DFT results

| Formula | Symmetry | Case | Theory | Remark | Result |
|---|---|---|---|---|---|
| the reaction cyclo[CH(O)CH2CH2CHCHCH2CH2CH]* → cod* + O* on Pt(111) | - | cod: 1,5-cyclooctadiene | r²SCAN+rVV10//rev-vdW-DF2 | not checked against measurements | reaction energy (each species adsorbed separately) -0.37 eV |
| gallium nitride | P63mc, #186 | cleavage along a (10-10) plane decorated with Li interstitials, wurtzite, 1.51 Li atoms/nm² (1 per 4 primitive surface cells), charge-neutral supercell, cleaved across an interlayer spacing of 1.84 Å, both faces terminated by Ga and N | r2SCAN meta-GGA | not checked against measurements | change in the rigid work of separation per Li atom (from the pure crystal's) -2.50 eV; peak traction (in rigid separation) 33.5 GPa; relative change in the peak traction (from the pure crystal's) -10.3 % |
| 3C-gallium phosphide | - | V_P–H_i center, charge +1, spin 1/2, about Cs symmetry, nucleus: Ga with 3 P at 2.34 to 2.37 Å, with the most spin | PBEsol on HSE06 geometries | this charge is never the stable one; the isotropic part lacks core polarization | isotropic ⁶⁹Ga hyperfine coupling a 875 MHz; axial ⁶⁹Ga hyperfine coupling b (A∥ = a + 2b) 55.3 MHz |
| amorphous Ga-Zn oxide (Ga:Zn = 5:1) | - | Ga atom (bonded to 4 O; 2.85 Å from the defect) at an O vacancy (charge +2; the missing O was bonded to 2 Ga and 1 Zn; nearest metals Zn at 2.1 Å, Ga at 2.4 Å, Ga at 2.6 Å, Ga at 2.9 Å and Ga at 3.2 Å) | r2SCAN meta-GGA | not checked against measurements; a learned potential made the glass; without the cell's charged background, about 0.2 eV higher per unit of positive charge; with the core hole its sign may differ | initial-state Ga 1s binding-energy shift (relative to its element's mean in the defect-free film) -0.01 eV; initial-state Ga 1s binding-energy shift (relative to the same atom without the defect) 0.12 eV |
| 4H-SiC(000-1), with one H on each top C atom | - | etch step (*Si)3CH + F(g) → (*Si)3C• + HF(g) (F• taking H), 0.98 nm² cell | r²SCAN+rVV10 | this method missed its lab check on barriers; no saddle was found; on the hexagonally stacked one of this polytype's two terraces; semilocal DFT tends to lower or remove radicals' barriers; the barrier from the intact adsorbed state is unknown | activation barrier (from the start of the path) 0.00 eV; overall barrier (largest rise from any state to a later one, desorption included) 0.45 eV |
| H-covered AlN(0001) surface | - | reaction B(C2H5)3(g) + H* → B(C2H5)2* + C2H6(g) (exchange with a surface group; the molecule's C atom bonds to the surface group's H atom, and the rest of the molecule stays on the surface) at a surface Al atom, one top atom in four left bare, the rest capped with H, 1.00 nm² cell | RPBE//r²SCAN+rVV10 | not checked against measurements | adsorption energy before reaction (negative if bound) 0.41 eV; reaction energy (from the separated reactants to the separated products) 0.24 eV; reaction energy (from the separated reactants to the adsorbed products, before desorption) 0.35 eV; desorption energy of the gaseous product -0.11 eV |
| α-cristobalite SiO2(101) with 4.9 single silanols per nm² | - | band of the Ge-O stretch of OH bonded to Ge (one mode per cell) at the reacting site before the step Ge-O-H* + Hf(NMe2)4 → Ge-O-Hf(NMe2)3* + HNMe2 (earlier: GeCl4 binds at O-H and loses Cl as HCl, then H2O replaces the grafted group's Cl with OH, releasing HCl (three times)), 1.6 nm² cell | r²SCAN+rVV10 | - | mean length of the stretching bonds 1.759 Å; Cartesian force constant between the bond's two atoms (along the bond) 22.2 eV/Å² |
| interstitial O in amorphous InGaZnO4 of low density (5.53 g/cm³) | - | mean over sites | DD-PBE0 + transition-state theory with r²SCAN prefactors | a learned potential made the glass; not checked against measurements; it may sooner change its charge at some sites; a lower hop is often missed | log10 of the lowest-barrier hop's rate per second (charge -2, the spare oxide ion moves on, at 100 °C) -1.0; log10 of the lowest-barrier hop's rate per second (charge -2, the spare oxide ion moves on, at 250 °C) 3.0; log10 of the lowest-barrier hop's rate per second (charge -2, the spare oxide ion moves on, at 400 °C) 5.2 |